Computed values

- Cd5ZnBr12 (C2/m): r2SCAN+rVV10 ⟨V_Bader⟩(Cd) 16.8 Å³, ⟨V_Bader⟩(Zn) 11.7 Å³, ⟨V_Bader⟩(Br) 34.1 Å³
- Zr4W2C3P3 (C2/c): r²SCAN Zr 4d contribution to N(EF) in states per eV per Zr atom 0.40, W 5d contribution to N(EF) in states per eV per W atom 0.53, C 2p contribution to N(EF) in states per eV per C atom 0.054, P 3p contribution to N(EF) in states per eV per P atom 0.082
- BaAu2Si (Pm): r²SCAN formation energy -0.6 eV per atom
- CsK2I3 (Immm): r2SCAN+rVV10 volume 48 Å3/atom